Crystal & Symmetry & Case & Functional & Remark & Result \\
\hline
hexagonal CrSi2(0001) surface & - & 10.5 Å film & DFT (r2SCAN) & - & mean NN distance 2.396 Å; slab thickness between the outermost nuclei 8.510 Å; minimum nearest-neighbour distance 2.332 Å \\
Ge5Sn & Pmm2, orthorhombic & neutral Ge vacancy defect (VGe) (site 7 of 7), 24-atom cell & DFT (r2SCAN) & - & average outward displacement of the defect's nearest neighbors -0.348 Å; largest atomic shift in the host crystal 0.421 Å \\
B2Cr(11-20) surface & R-3m, rhombohedral & 8.7 Å film & DFT (r2SCAN) & - & magnetic moment 0.21 μ_B/atom \\
Al3As5B2(1 0 0) surface & I-4m2, tetragonal & 7.4 Å film & DFT-PBEsol & - & electron affinity 4.61 eV \\
ordered MoS1.25Se0.5Te0.25 & Pm, monoclinic & 2D form, 3 layers & r2SCAN+D3(BJ)-ATM+SOC & - & cleaving energy 0.35 J/m^2 \\
Mg2V2O7 & P-1 & As substituting for O (site 2 of 7), 7.14% As & hybrid DFT (HSE06) & doubtful & calculated max. energy gap near EF 1.991 eV \\
InNbPt6 & P4/mmm, tetragonal & neutral interstitial C (C_i), 32-atom cell & HSEsol & - & average DOS within approximately ±0.4 eV of the Fermi level 0.472 states/eV per atom \\
Au2InSr & P6_3/mmc, hexagonal & neutral interstitial H (H_i), 32-atom cell & DFT-PBEsol & - & average DOS within approximately ±0.4 eV of the Fermi level 0.433 states/eV per atom \\
CaPPt & P-6m2, hexagonal & - & vdW-DF3-opt2 & - & average DOS within approximately ±0.4 eV of the Fermi level 0.422 states/eV per atom \\
ordered Sn0.0625Ge0.375Si0.5625 & Pm, monoclinic & Ga incorporated on the Si sublattice (GaSi) (site 1 of 9), 1 in 18 & r2SCAN+SOC & - & substitutional energy 0.14 eV \\
Al8Pd4Sr & C2/m, monoclinic & neutral Pd-on-Al antisite defect (PdAl) (10-fold site), 26-atom cell, from the pure elements & mBEEF & doubtful: it includes the strain energy of another functional's geometry & formation energy E_f -0.38 eV \\
AgCu2Ni & I4/mmm, tetragonal & - & PET-OMat-S (machine-learned potential) & - & E_form 0.12 eV/atom \\
Ge3HfLa(11-20) surface & P6_3/mmc, hexagonal & 6.4 Å film & DFT (r2SCAN) & - & WF 4.28 eV \\
HINa2S & P2_1/m, monoclinic & neutral I vacancy defect (VI), 40-atom cell & hybrid DFT (HSE06) & doubtful: a hybrid seldom loses a moment, so this one has probably kept a false state from its start & calculated max. energy gap near EF 3.616 eV; calculated HOMO-LUMO energy gap ΔEHL 0.000 eV; cell spin magnetic moment 0.000 μ_B; largest atomic spin magnetic moment 0.000 μ_B \\
Hf4N5 & I4/m & - & DFT (r2SCAN) & - & average DOS within approximately ±0.4 eV of the Fermi level 0.180 states/eV per atom \\
Ba2MoO6Y(1 1 0) surface & Fm-3m, cubic & 8.8 Å film & hybrid DFT (HSE06) & doubtful: it includes the strain energy of another functional's geometry & surface energy σ 1.12 J/m^2 \\
CoPdSi4 & R-3m & - & DFT (r2SCAN) & - & lattice parameter a 3.857 Å; cell length c 19.61 Å; density 5.474 g/cc; mean NN distance 2.316 Å; minimum nearest-neighbour distance 2.255 Å \\
NNa5O4W & Cmc2_1, orthorhombic & Si incorporated on the N sublattice (SiN), 1 in 4 & hybrid DFT (HSE06) & doubtful & calculated max. energy gap near EF 1.254 eV; calculated HOMO-LUMO energy gap ΔEHL 0.727 eV; cell spin magnetic moment 1 μ_B; largest atomic spin magnetic moment 0.285 μ_B \\
HfNbTa & P3m1, trigonal & - & DFT (r2SCAN) & - & average DOS within approximately ±0.4 eV of the Fermi level 1.223 states/eV per atom \\
NiO4Rb4(0 1 0) surface & C2/m, monoclinic & 12.7 Å film & DFT (r2SCAN) & - & electron affinity 3.25 eV \\
Ta2MnCuPt12 & I4/mmm & - & SevenNet-0 (machine-learned potential) & - & B0 233 GPa \\
Mn3TaV2(1 1 0) surface & P4/mmm, tetragonal & 8.2 Å film & r2SCAN+rVV10 & doubtful & average DOS within approximately ±0.2 eV of the Fermi level 0.645 states/eV per atom; spin polarization ratio near the Fermi energy -21.87 %; largest atomic spin magnetic moment 3.256 μ_B \\
S3Se2Sr6Te & Cm, monoclinic & - & DFT-PBEsol & doubtful: it relaxed to a cell whose proportions differ from the given one's by over 8% & CBM effective mass 0.38 m_e \\
KNaPdS2 & Cmc2_1, orthorhombic & neutral Na vacancy defect (VNa), 50-atom cell, from the pure elements & DFT-PBEsol & doubtful & formation energy E_f 2.26 eV \\
MoSe6VW & Cm, monoclinic & 2D form, 2 layers & DFT (r2SCAN) & - & electron affinity 5.22 eV \\
GeYZr(1 0 0) surface & P4/nmm, tetragonal & 4.1 Å film & hybrid DFT (HSE06) & - & average DOS within approximately ±0.2 eV of the Fermi level 1.076 states/eV per atom \\
Mg2Sc3Pd3 & P63/mcm & Ti substituting for Sc, 1 in 12 & r2SCAN+SOC & - & average DOS within approximately ±0.4 eV of the Fermi level 0.724 states/eV per atom \\
Si2Ta & P3_212, trigonal & Lu incorporated on the Ta sublattice (LuTa), 1 in 9 & DFT-PBEsol & - & average DOS within approximately ±0.4 eV of the Fermi level 0.271 states/eV per atom \\
LaScAgGa & F-43m & (110) surface, 12.6 Å film & hybrid DFT (HSE06) & - & WF 3.18 eV \\
Ta4Mn & I4/m & (110) surface, 15.3 Å film & DFT (r2SCAN) & - & WF 4.13 eV \\
Ta2CoAl3 & R-3m & neutral Ta vacancy, 24-atom cell, from the pure elements & hybrid DFT (HSE06) & doubtful: it includes the strain energy of another functional's geometry & formation energy E_f 3.84 eV \\
InSSc2 & R3m, rhombohedral & - & vdW-DF3-opt2 & - & volume per atom 20.6 Å³ per atom \\